compound & space group & case & theory & remark & low-frequency dielectric constant \\
\hline
CsIrS2 & P-3m1 & - & r²SCAN+D3(BJ)-ATM & - & 10.8 \\
In₂AgLiS₄ & I4̄ & - & GGA-PBEsol & doubtful & 9.3 \\
Sr2SH2 & I4/mmm & - & GGA-PBEsol & - & 12.8 \\
TaAlSrBaO₆ & F4̄3m & - & GGA-PBEsol & - & 24.5 \\
RbB3S5 & P1 & on the lattice of KB3S5 & GGA-PBEsol & - & 6.1 \\
HfZnO₃ & R3c & - & GGA-PBEsol & - & 30.0 \\
Ga2Si2O7 & C2/m & - & GGA-PBEsol & - & 17.2 \\
Zn₃Mg₃S₂Te₃Se & Cm & uniaxially strained by -2% along [010] & GGA-PBEsol & - & 9.3 \\